Computed values

Sb4Te3 (space group #166) by WC (remark: doubtful: it includes the strain energy of another functional's geometry) → enthalpy of formation -0.06 eV/atom
TiCaN2 (space group #141) by HSE06 hybrid DFT → enthalpy of formation -1.26 eV/atom
Cu5Pt6Co (space group #71) by r2SCAN meta-GGA → enthalpy of formation -0.16 eV/atom
Hg4BeSe3S2 (space group #44) by PET-OMat-S (machine-learned potential) → enthalpy of formation -0.25 eV/atom
tetragonal Ru2Si3 by r2SCAN meta-GGA → enthalpy of formation -0.59 eV/atom
PdF2 (space group #225) by GGA-PBEsol → enthalpy of formation -0.80 eV/atom; vs experiment: PdF2 (phase not stated): formation enthalpy -112 kcal/mol (298 K)
Hf3PN (space group #63) by r2SCAN meta-GGA → enthalpy of formation -1.47 eV/atom
FeSc4Zr2As2 (space group #38) by SevenNet-0 (machine-learned potential) (remark: doubtful: it relaxed to a cell whose proportions differ from the given one's by over 8%) → enthalpy of formation -0.75 eV/atom
ordered Mg3Si0.5Ge1.5 (space group #8) by GGA-PBEsol → enthalpy of formation -0.15 eV/atom
FeCaBaN2 (space group #12) by GGA-PBEsol → enthalpy of formation -0.70 eV/atom
Bi2Cu2AuNi3 (space group #38) by MACE-MPA-0 (machine-learned potential) → enthalpy of formation 0.13 eV/atom
Ga2AlCu3Te6 (space group #8), 40% unlike-species pairs, Cm ordering by HSE06 hybrid DFT (remark: doubtful: it includes the strain energy of another functional's geometry) → enthalpy of formation -0.38 eV/atom